Computed values

Formula, Symmetry, Case, Functional, Remark, Result
Ta8VCr3Fe4, P4/mmm, -, TM, doubtful: it includes the strain energy of another functional's geometry, energy of mixing from Ta2CrFe and Ta2VFe in the Pm-3m structure 5.624 meV/atom
1T-titanium ditelluride, P-3m1, "substitutional cobalt on the titanium site, site fraction 1/9", r2SCAN, -, density of states within about 0.4 eV of the Fermi level 0.430 states/eV per atom
Cu3ZnTe4, P-43m, "neutral copper-on-tellurium antisite defect, 32-atom cell, μi = μi(pure element)", r2SCAN, -, formation energy 2.33 eV
Ca2ZrSnP3N, Pm, -, r2SCAN, -, mean distance from N to its 6 nearest neighbours 2.655 Å; mean distance from P to its 6 nearest neighbours 2.783 Å